Simulation summary

With DFT-PBEsol, we obtain for TiGeSi2N4O2 [P1] (+1% uniaxial strain along [010]) (remark: doubtful) a directional harmonic mean hole mass ⟨1/mh*⟩⁻¹ of 2.968 m0. With DFT-PBE, we obtain for InGaAl₄N₆ [P3m1, No. 156] a directional harmonic mean hole mass ⟨1/mh*⟩⁻¹ of 0.771 m0. Calculations on HfSiC2 [P63mc] with vdW-DF-cx yield a directional harmonic mean hole mass ⟨1/mh*⟩⁻¹ of 1.349 m0. Calculations on 4H-SiC [P6₃mc, No. 186] (-1% biaxial strain in the (0001) plane) with DFT-PBE yield a directional harmonic mean hole mass ⟨1/mh*⟩⁻¹ of 0.714 m0, a strain energy of 3.950 meV/atom and a mean in-plane stress σ∥ (positive = tensile) of -6.064 GPa. When unstrained SiC (4H, P63mc) is measured, the hole mass is 1 m_e (300 K). With DFT (LDA), we obtain for Mo₂SSe₃ [Imm2, No. 44] a directional harmonic mean hole mass ⟨1/mh*⟩⁻¹ of 0.828 m0. With DFT (LDA), we obtain for TlI-type SnS (remark: doubtful: the gap is so narrow that the bands may be inverted) a directional harmonic mean hole mass ⟨1/mh*⟩⁻¹ of 0.115 m0. Measurements on SnS (orthorhombic, Pnma) find a hole mass of 0.95 m_e (density-of-states). Calculations on SiO2 [P6422] (-1.6% biaxial strain in the (0001) plane) with DFT-PBE (remark: doubtful) yield a directional harmonic mean hole mass ⟨1/mh*⟩⁻¹ of 2.229 m0. With DFT (r2SCAN), we obtain for ZrSi2C3 [P3m1] a directional harmonic mean hole mass ⟨1/mh*⟩⁻¹ of 0.196 m0. Calculations on PbSrZr₂O₆ [Amm2, No. 38] with DFT-PBE (remark: doubtful) yield a directional harmonic mean hole mass ⟨1/mh*⟩⁻¹ of 1.570 m0. With PBE+D3, we obtain for Bi₃SbTe₆ [R3m, No. 160] (-0.8% biaxial strain in the (0001) plane) (remark: doubtful: the gap is so narrow that the bands may be inverted) a directional harmonic mean hole mass ⟨1/mh*⟩⁻¹ of 0.063 m0. With DFT (r2SCAN), we obtain for Zr₂HfO₆ [P3̄m1, No. 164] (at 2.5 GPa) a directional harmonic mean hole mass ⟨1/mh*⟩⁻¹ of 0.711 m0. Calculations on YAlO₃ [Imma, No. 74] (-1% biaxial strain in the (001) plane) with DFT-PBEsol yield a directional harmonic mean hole mass ⟨1/mh*⟩⁻¹ of 0.968 m0, a strain energy of 2.549 meV/atom and a mean in-plane stress σ∥ (positive = tensile) of -3.949 GPa.